Computed values

ThNi2Ge2 (space group I4/mmm, tetragonal)
functional: r2SCAN meta-GGA
DOS at the Fermi level (SOC included): 0.50 per eV per atom

K3NiOs2O9 (space group P-3m1)
functional: r2SCAN+U
DOS at the Fermi level (SOC included): 0.30 per eV per atom

IrPdGa2 (space group P4/mmm, tetragonal)
functional: r2SCAN meta-GGA
DOS at the Fermi level (SOC included): 0.28 per eV per atom

Nb4C2SbS (space group P-6m2)
functional: r2SCAN meta-GGA
DOS at the Fermi level (SOC included): 0.45 per eV per atom

CuPtAsSe2 (space group Cmc21)
functional: r2SCAN meta-GGA
DOS at the Fermi level (SOC included): 0.09 per eV per atom

Zr5Ir2Bi2 (space group Cmce, orthorhombic)
functional: r2SCAN meta-GGA
DOS at the Fermi level (SOC included): 0.71 per eV per atom

Sc2MgSn3 (space group C2/c, monoclinic)
functional: r2SCAN meta-GGA
DOS at the Fermi level (SOC included): 0.44 per eV per atom

Ba2Cu2SbO6 (space group C2/m, monoclinic)
functional: r2SCAN+U
DOS at the Fermi level (SOC included): 0.33 per eV per atom

BaIr5Si3 (space group Cmcm)
functional: r2SCAN meta-GGA
DOS at the Fermi level (SOC included): 0.61 per eV per atom

Pd4AuZn3 (space group P4/mmm, tetragonal)
functional: r2SCAN meta-GGA
DOS at the Fermi level (SOC included): 0.25 per eV per atom

Sc3AuGa2 (space group P4/mmm, tetragonal)
functional: r2SCAN meta-GGA
DOS at the Fermi level (SOC included): 0.56 per eV per atom

PtAg4Au (space group P4/mmm, tetragonal)
functional: r2SCAN meta-GGA
DOS at the Fermi level (SOC included): 0.35 per eV per atom

Pd4PtCu7 (space group P-3m1, trigonal)
functional: r2SCAN meta-GGA
DOS at the Fermi level (SOC included): 0.42 per eV per atom

Rb2PdSnBr6 (space group Fm-3m)
functional: r2SCAN+rVV10
DOS at the Fermi level (SOC included): 0.19 per eV per atom

CaLaPd2Pt6B2 (space group P6/mmm)
functional: r2SCAN meta-GGA
DOS at the Fermi level (SOC included): 0.34 per eV per atom

PtGaTe4 (space group C2/m)
functional: r2SCAN+rVV10
DOS at the Fermi level (SOC included): 0.34 per eV per atom

BaAu2Al3 (space group C2/m, monoclinic)
functional: r2SCAN meta-GGA
DOS at the Fermi level (SOC included): 0.35 per eV per atom

Hf3WAl8 (space group R3m, rhombohedral)
functional: r2SCAN meta-GGA
DOS at the Fermi level (SOC included): 0.40 per eV per atom
cohesive energy per atom with spin-orbit coupling (SOC): 4.87 eV per atom

La2Pt5Ga4 (space group Fmmm, orthorhombic)
functional: r2SCAN meta-GGA
DOS at the Fermi level (SOC included): 0.44 per eV per atom

Li5URh6 (space group Cmmm, orthorhombic)
functional: r2SCAN meta-GGA
DOS at the Fermi level (SOC included): 0.48 per eV per atom

Fr2CuCrSe4 (space group Fddd, orthorhombic)
functional: r2SCAN+rVV10
DOS at the Fermi level (SOC included): 0.56 per eV per atom

Na2MnPuSe4 (space group P2/m, monoclinic)
functional: r2SCAN meta-GGA
DOS at the Fermi level (SOC included): 0.25 per eV per atom

Mn2PdAu2 (space group C2/m)
functional: r2SCAN meta-GGA
DOS at the Fermi level (SOC included): 0.34 per eV per atom

Ti6Sn2As (space group P-62m, hexagonal)
functional: r2SCAN meta-GGA
DOS at the Fermi level (SOC included): 0.55 per eV per atom

Ni2CuBi4 (space group Cmcm, orthorhombic)
functional: r2SCAN+rVV10
DOS at the Fermi level (SOC included): 0.28 per eV per atom

PdTeS (space group P3m1, trigonal)
functional: r2SCAN+rVV10
DOS at the Fermi level (SOC included): 0.38 per eV per atom

Sc5Ta (space group Amm2, orthorhombic)
functional: r2SCAN meta-GGA
DOS at the Fermi level (SOC included): 1.02 per eV per atom
cohesive energy per atom with spin-orbit coupling (SOC): 4.49 eV per atom

La2RhPt3P4 (space group P-4m2, tetragonal)
functional: r2SCAN meta-GGA
DOS at the Fermi level (SOC included): 0.39 per eV per atom
cohesive energy per atom with spin-orbit coupling (SOC): 5.34 eV per atom

Cu3Au4Al (space group I4/mmm, tetragonal)
functional: r2SCAN meta-GGA
DOS at the Fermi level (SOC included): 0.29 per eV per atom

U3Au3Sn4 (space group I-43d)
functional: r2SCAN meta-GGA
DOS at the Fermi level (SOC included): 0.69 per eV per atom

Ba2Ni2Sb2N (space group C2/m, monoclinic)
functional: r2SCAN meta-GGA
DOS at the Fermi level (SOC included): 0.53 per eV per atom

Y2Pt4Al3Si (space group P-4m2, tetragonal)
functional: r2SCAN meta-GGA
DOS at the Fermi level (SOC included): 0.33 per eV per atom
cohesive energy per atom with spin-orbit coupling (SOC): 5.60 eV per atom